Crystal & Space group & Case & Functional & Remark & Result \\
\hline
Ti(CH2)Cl3(ads) → TiCl3(ads) + CH2(ads) on γ-TiAl(110) with Al termination & - & - & r2SCAN+rVV10//rev-vdW-DF2 & the same calculation in rev-vdW-DF2 missed its lab check; the saddle has no imaginary mode on a rigid slab; the slab's lower magnetic state isn't used & Ea from the adsorbed reactant 0.30 eV \\
IrF2* + H* -> IrF* + HF* on Ir (211) & - & - & optB88-vdW//rev-vdW-DF2 & this method puts whole depositions too far uphill & reaction energy relative to isolated adsorbed species, without coadsorbate interactions 0.05 eV \\
gaseous BMe(NH3) & - & name: ammine(methyl)boron & ωB97X-D3(BJ) & - & zero-point vibrational energy (ZPVE) 2.066 eV \\
zinc-blende InP & F-43m & Ga on P's site, net spin 3 μB at charge +1 and 2 μB at charge 0 & HSE & the same atoms are lower as another defect; the spin is unsure; such values missed their lab check & emission bandwidth at 0 K for electron capture by a center of charge +1 0.17 eV; PL FWHM (0 K, hole capture, initial charge 0) 0.15 eV \\
hcp Zn & - & - & RPBE + Boltzmann transport & - & ρa(373 K), phonon-limited 9.33 micro-ohm cm; phonon-limited electrical resistivity along c at 373 K 13.1 micro-ohm cm; direction-averaged phonon-limited resistivity at 373 K 10.3 micro-ohm cm \\
bare Ru(0001) & - & reaction Ru(C6H6)(chd) → C12H13Ru* + H* (by C-H scission; Ru(C6H6)(chd) = (benzene)(1,3-cyclohexadiene)ruthenium) at a full inhibitor layer of aniline (bound by aniline → C6H6N* + ½ H2; 1.9 per nm²), 1.57 nm² cell & rev-vdW-DF2//r2SCAN+rVV10 & not checked against measurements; a spectator ligand has slipped on or left its metal & ΔEr for forming the adsorbed products from the non-interacting reactants 0.05 eV \\
aqueous [Mg(C5H7O2)(H2O)4]⁺ & - & octahedral, singlet, ligand bound by 2 carbonyl O; ligand, in any protonation state: acetylacetonate & ωB97M-V/SMD//B3LYP-D4 with 12 explicit outer waters & - & intrinsic atomic orbital charge summed over the explicit outer waters 0.25 e \\
one Sb atom on free-standing monolayer 1H-MoS2 with O in place of one S of the upper face & - & where it lands from above, in a periodic sheet of 81 atoms & r2SCAN+rVV10 & - & HOMO energy relative to the vacuum level on the atom's side -5.44 eV; LUMO energy relative to the vacuum level on the atom's side -4.43 eV \\